We ran DFT (PBEsol) on the (10-11) In4PdPt2 surface [R-3m, #166] (7.2 Å thick) and found that its theoretical band gap is 0.00 eV.
We ran r²SCAN+D3(BJ)-ATM on In8Ag3CuAu2 [P1, #1] and found that its theoretical band gap is 0.00 eV.
When Cd3Hg2S5 [Imm2] is calculated with hybrid DFT (HSE06), the theoretical band gap is 1.30 eV.
When the (101) Co2MoTi3 surface [P4/mmm, #123] (5.7 Å thick) is calculated with HISS, the theoretical band gap is 0.00 eV.
We ran HISS+SOC on a 2D slab of Mg2SeI2 [P-3m1, #164] (N = 2 layers) and found that its theoretical band gap is 3.53 eV.
We ran HSE12s on MgZrIrIn [F-43m] and found that its theoretical band gap is 0.99 eV.
When Ru4Cu4V [I4/mmm, #139] is calculated with hybrid DFT (HSE06), the theoretical band gap is 0.00 eV.
When GaPt6Ti [P4/mmm, #123] is calculated with MS-B86bl, the theoretical band gap is 0.00 eV.